Calculated properties

## alpha-Si$_3$N$_4$ [P31c, trigonal], Re incorporated on the Si sublattice (Re$_\text{Si}$) (site 1 of 2), substitution level 1/12
HSE06 results
remark: doubtful
highest spin moment of any atom: 0.490 μB

## Cu2FeAlO4 [P-3m1], (10-10) surface, 4.9 Å film
r²SCAN+rVV10 results
highest spin moment of any atom: 3.867 μB